{"compound": "bcc Cr", "system": "shear strain of +6.75% between the [001] and [110] directions", "method": "PBEsol", "DOS within ~0.2 eV of EF [states/eV per atom]": 0.708, "Fermi velocity averaged over the Fermi surface [10⁵ m/s]": 5.293, "strain energy per atom [meV per atom]": 17.04, "shear stress τ [GPa]": 7.302}
{"compound": "Na4Ga3Ge", "space_group": "Pmm2", "method": "MS0", "DOS within ~0.2 eV of EF [states/eV per atom]": 0.523}